Crystal, Symmetry, Functional, Remark, ΔHf [eV per atom]
PtCu, "Pmmn, orthorhombic", GGA-PBE, doubtful: it includes the strain energy of another functional's geometry, -0.06
IrPdSi₂, "P4/mmm, tetragonal", PET-OMat-S (machine-learned potential), -, -0.26
Ga₂NP, "Pmc2₁, orthorhombic", GGA-PBEsol, -, -0.35
InAl₂NAs₂, "I4̄m2, tetragonal", PET-OMAD-S (machine-learned potential), -, -0.35
CsRb3Br4, Pm-3m, DFT-LDA, -, -2.17
δ′-LiAl₃, -, PET-OMAD-S (machine-learned potential), -, -0.08
Ti3Sb, P63/mmc, r²SCAN, -, -0.40
MgHgS₂, "P4̄m2, tetragonal", PET-OMat-S (machine-learned potential), -, -0.77
CuAg₃I₄, "P4̄3m, cubic", vdW-DF, -, -0.48
K₂PdF₄, "P4/mmm, tetragonal", rev-vdW-DF2, -, -2.23
Ru₂Al₃, "I4/mmm, tetragonal", DFT-LDA, -, -0.68
TiNb₂Ru₃, "P4/mmm, tetragonal", r2SCAN+SOC, -, -0.44
Sr₂PdSe₃, "Immm, orthorhombic", GGA-PBEsol, -, -1.37
A15 V₃Sb, "Pm3̄n, cubic", MACE-MPA-0 (machine-learned potential), -, -0.16
NbMoCN, P3m1, GGA-PBEsol, -, -0.54
Pb₂HgTe₃, "P3̄m1, trigonal", GGA-PBEsol, -, -0.24